Calculated properties

* tetragonal Ni₅SiAs [P4/mmm, no. 123], fixed Ni₅GaAs cell: optB86b-vdW mean density of states in a window of roughly ±0.2 eV centred on EF 0.614 states/eV per atom